DFT results

## Y2Ni3CuAl4 (space group No. 115)
DFT-r2SCAN results
plasma energy ħω_p: 4.87 eV
root mean square (RMS) electron velocity on the Fermi surface: 4.61 ×10⁵ m/s
interconnect figure of merit ρλ: 10.1 ×10⁻¹⁶ Ω m²
plasma frequency along the direction where it is lowest: 3.89 eV
maximum plasma frequency: 5.30 eV
ρλ along the most favorable axis: 8.48 ×10⁻¹⁶ Ω m²

## Ag4Al7 (space group Cm)
DFT-r2SCAN results
plasma energy ħω_p: 7.18 eV
root mean square (RMS) electron velocity on the Fermi surface: 10.4 ×10⁵ m/s
interconnect figure of merit ρλ: 10.4 ×10⁻¹⁶ Ω m²
plasma frequency along the direction where it is lowest: 6.49 eV
maximum plasma frequency: 7.90 eV
ρλ along the most favorable axis: 8.82 ×10⁻¹⁶ Ω m²

## PdPtZn (space group No. 63)
DFT-r2SCAN results
plasma energy ħω_p: 6.69 eV
root mean square (RMS) electron velocity on the Fermi surface: 7.82 ×10⁵ m/s
interconnect figure of merit ρλ: 9.14 ×10⁻¹⁶ Ω m²
plasma frequency along the direction where it is lowest: 6.61 eV
maximum plasma frequency: 6.82 eV
ρλ along the most favorable axis: 8.75 ×10⁻¹⁶ Ω m²

## Y3Mg3Ag2 (space group No. 189)
DFT-r2SCAN results
plasma energy ħω_p: 3.72 eV
root mean square (RMS) electron velocity on the Fermi surface: 3.96 ×10⁵ m/s
interconnect figure of merit ρλ: 15.7 ×10⁻¹⁶ Ω m²
plasma frequency along the direction where it is lowest: 3.42 eV
maximum plasma frequency: 4.26 eV
ρλ along the most favorable axis: 10.2 ×10⁻¹⁶ Ω m²

## Mo2CoPt (space group No. 25)
DFT-r2SCAN results
plasma energy ħω_p: 4.28 eV
root mean square (RMS) electron velocity on the Fermi surface: 4.64 ×10⁵ m/s
interconnect figure of merit ρλ: 13.1 ×10⁻¹⁶ Ω m²
plasma frequency along the direction where it is lowest: 3.79 eV
maximum plasma frequency: 4.77 eV
ρλ along the most favorable axis: 11.1 ×10⁻¹⁶ Ω m²

## CaAg4In2Ga (space group No. 166)
DFT-r2SCAN results
plasma energy ħω_p: 6.08 eV
root mean square (RMS) electron velocity on the Fermi surface: 9.26 ×10⁵ m/s
interconnect figure of merit ρλ: 12.6 ×10⁻¹⁶ Ω m²
plasma frequency along the direction where it is lowest: 5.38 eV
maximum plasma frequency: 6.40 eV
ρλ along the most favorable axis: 11.4 ×10⁻¹⁶ Ω m²

## Ti8WSn2 (space group No. 71)
DFT-r2SCAN results
plasma energy ħω_p: 1.90 eV
root mean square (RMS) electron velocity on the Fermi surface: 1.90 ×10⁵ m/s
interconnect figure of merit ρλ: 27.9 ×10⁻¹⁶ Ω m²
plasma frequency along the direction where it is lowest: 1.20 eV
maximum plasma frequency: 2.43 eV
ρλ along the most favorable axis: 17.8 ×10⁻¹⁶ Ω m²

## Sc2PtCu2AuAl2 (space group No. 115)
DFT-r2SCAN results
plasma energy ħω_p: 4.82 eV
root mean square (RMS) electron velocity on the Fermi surface: 5.46 ×10⁵ m/s
interconnect figure of merit ρλ: 12.2 ×10⁻¹⁶ Ω m²
plasma frequency along the direction where it is lowest: 4.78 eV
maximum plasma frequency: 4.84 eV
ρλ along the most favorable axis: 11.8 ×10⁻¹⁶ Ω m²

## Ag6AuSb (space group No. 123)
DFT-r2SCAN results
plasma energy ħω_p: 6.31 eV
root mean square (RMS) electron velocity on the Fermi surface: 9.85 ×10⁵ m/s
interconnect figure of merit ρλ: 12.9 ×10⁻¹⁶ Ω m²
plasma frequency along the direction where it is lowest: 6.03 eV
maximum plasma frequency: 6.83 eV
ρλ along the most favorable axis: 11.4 ×10⁻¹⁶ Ω m²

## Ta2Cu (space group No. 139)
DFT-r2SCAN results
plasma energy ħω_p: 6.22 eV
root mean square (RMS) electron velocity on the Fermi surface: 5.75 ×10⁵ m/s
interconnect figure of merit ρλ: 7.81 ×10⁻¹⁶ Ω m²
plasma frequency along the direction where it is lowest: 4.59 eV
maximum plasma frequency: 6.89 eV
ρλ along the most favorable axis: 6.28 ×10⁻¹⁶ Ω m²

## Ca4Pt3 (space group No. 166)
DFT-r2SCAN results
plasma energy ħω_p: 2.97 eV
root mean square (RMS) electron velocity on the Fermi surface: 4.78 ×10⁵ m/s
interconnect figure of merit ρλ: 27.6 ×10⁻¹⁶ Ω m²
plasma frequency along the direction where it is lowest: 2.85 eV
maximum plasma frequency: 3.02 eV
ρλ along the most favorable axis: 26.9 ×10⁻¹⁶ Ω m²

## Ti2AuC (space group No. 166)
DFT-r2SCAN results
plasma energy ħω_p: 3.75 eV
root mean square (RMS) electron velocity on the Fermi surface: 3.17 ×10⁵ m/s
interconnect figure of merit ρλ: 12.3 ×10⁻¹⁶ Ω m²
plasma frequency along the direction where it is lowest: 2.72 eV
maximum plasma frequency: 4.17 eV
ρλ along the most favorable axis: 9.88 ×10⁻¹⁶ Ω m²